r²SCAN+rVV10 predicts that the (311) surface of CuTe [No. 225] has a work function of 4.99 eV.

r2SCAN meta-GGA predicts that the (103) surface of Na4Au2O [No. 139] has a surface energy of 0.39 J/m2.

r2SCAN meta-GGA predicts that Pt5Zn4Ga [No. 47] has a net magnetic moment of 0.00 μB/atom.

r²SCAN+U gives CuPtCrO4 [No. 91] a calculated band gap of 0.97 eV.

r²SCAN+rVV10 predicts that the (10-14) surface of PbGeTe2 [No. 160] has a surface energy of 0.34 J/m2.

DD-r²SCANH with spin-orbit coupling predicts that Na3YBr6 [P21/c] has an excess of the least direct gap over the band gap by DD-r2SCANH of 0.00 eV.

r2SCAN meta-GGA predicts that NaSc2B2O2 [No. 166] has a density of 3.60 g/cm³, an energy above competing phases of 89 meV/atom, a cohesive energy of 5.96 eV/atom and a states at Fermi level of 0.17 per eV per atom.

r2SCAN meta-GGA predicts that DyHfN2I [No. 156] has a density of 8.60 g/cm³ and an energy above competing phases of 98 meV/atom.

r²SCAN+rVV10 gives HgTaSeS [No. 7] a density of 8.98 g/cm³, an energy above competing phases of 10 meV/atom, a cohesive energy of 4.52 eV/atom and a states at Fermi level of 0.26 per eV per atom.

r2SCAN meta-GGA gives Pt2IrTeSe5 [No. 6] (temperature: 300) a lattice thermal conductivity along c at 300 K by the Boltzmann equation in r2SCAN of 4.62 W/(m K).

r2SCAN meta-GGA predicts that YSn [Cmcm] has a shear modulus of 37 GPa and a Young's modulus of 95 GPa.

r2SCAN meta-GGA predicts that AlC2P [I-42d] (temperature: 300, grain: 20) has a lattice thermal conductivity along c at 300 K by the Boltzmann equation in r2SCAN of 220.16 W/(m K).

r²SCAN+DMFT at 600 K with no U on the anions predicts that Ca2Ti3N5 [No. 166] (double counting: following, bands: r2scan, kelvin: 600, wavelength: 5000) has a paramagnet's gap in DMFT's optics of 0.0 eV, a reflectance at 5000 nm by DMFT of 81 %, an absorption coefficient at 5000 nm by DMFT of 24.5 per μm, a weight of the conductivity under 0.5 eV by DMFT, as a share of the bands' of 92 %, a solar absorptance of a flat surface by DMFT of 67 % and a daylight transmittance of a metal's 10 nm film by DMFT of 58 %.

r2SCAN meta-GGA gives the (110) surface of ordered Hf0.5Zr0.5Au2 [No. 123] a surface energy of 1.20 J/m2.

HSE06 hybrid DFT predicts that β-AgBiSe2 has a least vertical distance from the electrons' band to the next, near its edge, in HSE06, up to 5 eV of 1.50 eV, a mean mass of the heavier carrier in HSE06 of 0.26 mₑ and a contrast between the electrons' and the holes' directions in HSE06 of 4.2.

r2SCAN meta-GGA predicts that the (001) surface of Mg2AsI6F [No. 2] has a surface energy of 0.02 J/m2.

r2SCAN meta-GGA predicts that the (111) surface of MnNi2Pt [No. 123] has a work function of 4.72 eV.

r2SCAN meta-GGA predicts that BePO2N [Cm] has a density of 2.82 g/cm³, an energy above competing phases of 44 meV/atom and a cohesive energy of 5.56 eV/atom.

Boltzmann equation in PET-MAD, on a structure that the potential relaxed and DFT didn't predicts that chalcopyrite ZnGeP2 [No. 122] (temperature: 300) has a mean lattice thermal conductivity at 300 K by the Boltzmann equation in a learned potential of 39.69 W/(m K), a lattice thermal conductivity in its best direction at 300 K by the Boltzmann equation in a learned potential of 40.01 W/(m K), a lattice thermal conductivity in its worst direction at 300 K by the Boltzmann equation in a learned potential of 39.06 W/(m K), a ratio of the best direction's lattice thermal conductivity to the worst's at 300 K by the Boltzmann equation in a learned potential of 1.02, a mean lattice thermal conductivity with one isotope of each element at 300 K by the Boltzmann equation in a learned potential of 43.29 W/(m K) and a mean width of the phonons, as a share of their frequency, at 300 K by the Boltzmann equation in a learned potential of 0.82 %. Experimentally, it has a thermal conductivity of 36 W/(m K) (chalcopyrite, single crystal).

r2SCAN meta-GGA gives the (112) surface of ZrAg2 [No. 139] a surface energy of 1.57 J/m2.

r2SCAN meta-GGA predicts that LiBO2 [No. 33] (temperature: 80) has a lattice thermal conductivity along c at 80 K by the Boltzmann equation in r2SCAN of 754.29 W/(m K).

r2SCAN meta-GGA gives Li2LaAlS4 [I-42m] a bulk modulus of 61 GPa.

r²SCAN+rVV10 predicts that TlAl2As3 [No. 36] has a bulk modulus of 67 GPa.

r2SCAN meta-GGA predicts that BaSr6PbBe4Ti7O26 [No. 8] has a formation energy of -3.22 eV/atom.

r²SCAN+rVV10 gives Cs2ZnGeTe4 [No. 15] a volume of 39.0 Å³/atom.

Boltzmann equation in PET-MAD, on a structure that the potential relaxed and DFT didn't predicts that B5As4P [No. 82] (temperature: 300) has a mean lattice thermal conductivity at 300 K by the Boltzmann equation in a learned potential of 258.14 W/(m K), a lattice thermal conductivity in its best direction at 300 K by the Boltzmann equation in a learned potential of 260.47 W/(m K), a lattice thermal conductivity in its worst direction at 300 K by the Boltzmann equation in a learned potential of 256.98 W/(m K), a ratio of the best direction's lattice thermal conductivity to the worst's at 300 K by the Boltzmann equation in a learned potential of 1.01, a mean lattice thermal conductivity with one isotope of each element at 300 K by the Boltzmann equation in a learned potential of 268.17 W/(m K) and a mean width of the phonons, as a share of their frequency, at 300 K by the Boltzmann equation in a learned potential of 0.11 %.

r2SCAN meta-GGA predicts that the (010) surface of AlBS3 [No. 9] has a surface energy of 0.47 J/m2.

r²SCAN+rVV10 gives TiSnCl6 [No. 146] a density of 3.15 g/cm³, an energy above competing phases of 40 meV/atom and a cohesive energy of 3.63 eV/atom.

Boltzmann equation in r²SCAN predicts that BeV4Se8 [No. 216] (temperature: 300) has a mean width of the phonons, as a share of their frequency, at 300 K by the Boltzmann equation in r2SCAN of 0.91 % and a share of the lattice thermal conductivity that is tunnelling between modes at 300 K by the Boltzmann equation in r2SCAN of 1.32 %.

r²SCAN+rVV10 predicts that the (010) surface of CaGe4Se5 [No. 1] has a surface energy of 0.34 J/m2.

Boltzmann equation in r²SCAN predicts that ordered CuGa0.5Al0.5O2 [No. 12] (temperature: 300) has a mean lattice thermal conductivity at 300 K by the Boltzmann equation in r2SCAN of 29.13 W/(m K), a lattice thermal conductivity in r2SCAN at 300 K in the worst direction of 20.1 W/(m K), a ratio of the best direction's lattice thermal conductivity to the worst's at 300 K by the Boltzmann equation in r2SCAN of 2.13, a mean width of the phonons, as a share of their frequency, at 300 K by the Boltzmann equation in r2SCAN of 1.66 % and a share of the lattice thermal conductivity that is tunnelling between modes at 300 K by the Boltzmann equation in r2SCAN of 0.96 %.

r²SCAN+U predicts that MgNiTiO(PO4)2 [No. 62] has a density of 3.44 g/cm³ and an energy above competing phases of 37 meV/atom.